Simulation summary

Mg2NiF6 (P42/mnm) by HSE06 => calculated bandgap 6.7 eV
Bi<sub>12</sub>BO<sub>20</sub> (I23, #197) by r²SCAN+rVV10 => calculated bandgap 0.0 eV
Be<sub>31</sub>ZnC<sub>16</sub> (I-43m, #217) by r2SCAN => calculated bandgap 1.6 eV
RbAc<sub>2</sub>GaSe<sub>5</sub> (I4/mcm, #140) by HSE06 => calculated bandgap 1.7 eV
(N<sub>2</sub>)(N<sub>2</sub>O<sub>4</sub>) (P2<sub>1</sub>/c, #14) by evGW0 => calculated bandgap 7.6 eV
tetragonal Sr<sub>2</sub>MgWO<sub>6</sub> by HSE06 => calculated bandgap 4.5 eV; vs measured: optical gap = 3.6 eV (onset of absorption, approximate)
Ti<sub>2</sub>Si<sub>2</sub>AsTe (P4/nmm, #129) by r2SCAN => calculated bandgap 0.0 eV
LaSb<sub>3</sub>O<sub>9</sub> (P2<sub>1</sub>/m, #11) by HSE06 => calculated bandgap 3.3 eV